First-principles data

Calculations on the gas-phase reaction [InHMe2]2 → 2 InHMe2 with ωB97M-V//PBE0-D3(BJ) (remark: not checked against measurements) yield a reaction enthalpy for dissociation at 298 K of 91.5 kJ/mol, a Gibbs energy change on reaction at 298 K and 1 bar of 37 kJ/mol, a Gibbs energy change on reaction at 500 K and 1 bar of -4 kJ/mol and a Gibbs energy change on reaction at 700 K and 1 bar of -44 kJ/mol.